First-principles data

crystal; method; remark; E_segr vs the solute in its ground-state site in bulk Ru (<0 = bound) [eV]
C diffusion along the [1-210] symmetric tilt boundary with a (10-13) boundary plane in hcp Ru; RPBE; the same calculation in r2SCAN missed its lab check; -1.19